Computed values

beta-silicon nitride, Au<sub>Si</sub> center, charge -3
functional: DFT-r2SCAN
Bader charge of one Si atom 2.8 Å from the defect center: 3.07 e
N Bader charge averaged over 2 atoms located 3.0 Å from the center of the defect: -2.31 e
Bader charge of one Si atom 3.1 Å from the defect center: 3.08 e
Bader charge of one Si atom 3.2 Å from the defect center: 3.09 e
Bader charge of one Si atom 3.3 Å from the defect center: 3.08 e
Bader charge of one N atom 3.4 Å from the defect center: -2.31 e